Calculated properties

A (010) film of Pt2GeSi (about 12 Å thick (on the ordered crystal's own axes)) was studied in PBEsol, where its vacuum work function equals 4.76 eV.
A neutral cadmium vacancy defect in a sheet of CdCl2 (cadmium chloride) (36 atoms per supercell) was studied in PBEsol, where its vacuum work function equals 7.93 eV.
Within RPBE+D3, a chlorine substitutional on selenium (next to 1 Bi and 2 Sb) in a sheet of BiSbSe2Te (sublattice concentration 1/8) (remark: doubtful) is found to have a vacuum work function of 4.43 eV.
In the lab, the (111) surface of Au (Fm-3m) shows a work function of 5.31 eV (fcc, (111) face). The (111) surface of Au [Fm-3m] (16.8 Å film) was studied in LDA, where its vacuum work function equals 5.57 eV.